Task: estimate the HSEsol result for the F_O–In_Hf pair in monoclinic HfO2 (lowest-energy configuration for each charge state) (remark: the supercell may bias an open shell's anisotropy; not checked against measurements).
Answer: sensitivity of the defect formation energy to biaxial tensile strain in the (001) plane, charge state +1, electron chemical potential at the VBM -41 meV/% and strain derivative of the defect formation energy under uniaxial tension along [100], charge state +1, Fermi level at the VBM 0 meV/%